DFT results

monoclinic Mg4S3Te [Pm, monoclinic], +2.25% strain along [010], no Poisson relaxation
functional: DFT-PBEsol
reciprocal of the direction-averaged inverse hole effective mass: 0.722 m0
strain-induced change in total energy: 2.939 meV per atom
stress along the uniaxial loading direction (positive for tension): 1.665 GPa

trigonal Zn2PbTe3 [P3m1, trigonal]
functional: rev-vdW-DF2
reciprocal of the direction-averaged inverse hole effective mass: 0.419 m0

Sr2PbSnO6 [I4/m]
functional: DFT-PBE
remark: doubtful
reciprocal of the direction-averaged inverse hole effective mass: 2.454 m0

trigonal ScGaN2 [P3m1, trigonal], +4.5% (11-20) biaxial strain, out-of-plane dimension fixed
functional: WC
remark: doubtful
reciprocal of the direction-averaged inverse hole effective mass: 0.962 m0

trigonal In4Se3S [P3m1, trigonal]
functional: PBE+rVV10L
reciprocal of the direction-averaged inverse hole effective mass: 0.159 m0

monoclinic Al8Te2Se3S3 [Cm, monoclinic]
functional: PBEsol+D3(BJ)
reciprocal of the direction-averaged inverse hole effective mass: 0.659 m0

trigonal ScAl3N4 [P3m1, trigonal]
functional: DFT-PBE
reciprocal of the direction-averaged inverse hole effective mass: 1.362 m0

monoclinic Pb3Ti2SnO9 [Cm, monoclinic], +4.5% shear, axes [001] and [010]
functional: DFT (r2SCAN)
reciprocal of the direction-averaged inverse hole effective mass: 0.587 m0
strain-induced change in total energy: 5.542 meV per atom
shearing stress (τ): 2.187 GPa

WAs2O7 [P21/c], +0.8% biaxial strain in the (010) plane
functional: DFT (LDA)
reciprocal of the direction-averaged inverse hole effective mass: 2.091 m0
strain-induced change in total energy: 0.507 meV per atom
mean in-plane stress σ∥ (positive = tensile): 0.941 GPa

orthorhombic Sr2HfTiO6 [Amm2, orthorhombic], biaxial ε∥ = -1.6%, (010) plane
functional: DFT-PBE
reciprocal of the direction-averaged inverse hole effective mass: 1.227 m0

trigonal TiSiC2 [P3m1, trigonal]
functional: PW91
remark: doubtful
reciprocal of the direction-averaged inverse hole effective mass: 0.703 m0

cubic Pb2SnTiO6 [Fm-3m, cubic]
functional: DFT-PBE
reciprocal of the direction-averaged inverse hole effective mass: 0.541 m0
shear modulus (VRH average): 61.05 GPa
Young's modulus (Voigt–Reuss–Hill average): 161.5 GPa

CSi5N8 [I-4], -1.5% uniaxial strain along [001], other dimensions held
functional: GFN1-xTB (tight binding)
reciprocal of the direction-averaged inverse hole effective mass: 2.327 m0
strain-induced change in total energy: 2.402 meV per atom
stress along the uniaxial loading direction (positive for tension): -5.505 GPa

monoclinic Sc5GaN6 [C2/m, monoclinic]
functional: DFT-PBEsol
remark: doubtful: the gap is so narrow that the bands may be inverted
reciprocal of the direction-averaged inverse hole effective mass: 0.404 m0

orthorhombic Cu2InGaO4 [Pnnm, orthorhombic]
functional: DFT-PBE
remark: doubtful
reciprocal of the direction-averaged inverse hole effective mass: 3.077 m0

rhombohedral K3Cu3As2 [R-3m, rhombohedral], biaxial ε∥ = +1.5%, (0001) plane
functional: DFT-PBE
reciprocal of the direction-averaged inverse hole effective mass: 0.851 m0
strain-induced change in total energy: 1.151 meV per atom
mean in-plane stress σ∥ (positive = tensile): 0.534 GPa